First-principles data

r2SCAN+rVV10 gives BaAu2SiS4 (I222) (600 K) a third-order anharmonic force in classically sampled thermal configurations as a percent of the harmonic force of 27, a percentage share of four-phonon interactions in the scattering of heat-conducting phonons of 22 and a tunnelling contribution as a percentage of thermal conductivity of 15.

DFT (r2SCAN) predicts that La2O3 (R-3c) (at 600 K) has a frequency at which the normalised accumulated lattice thermal conductivity reaches 50% of 49 cm⁻¹ and a frequency at which the normalised accumulated lattice thermal conductivity reaches 90% of 142 cm⁻¹.

DFT (r2SCAN) gives YLF (lithium yttrium fluoride) (600 K) a frequency at which the normalised accumulated lattice thermal conductivity reaches 50% of 58 cm⁻¹ and a frequency at which the normalised accumulated lattice thermal conductivity reaches 90% of 202 cm⁻¹.

r2SCAN+rVV10 predicts that TeSe2 (P21) (remark: without LO-TO splitting) has a highest-frequency Γ mode without LO–TO splitting of 223 cm⁻¹.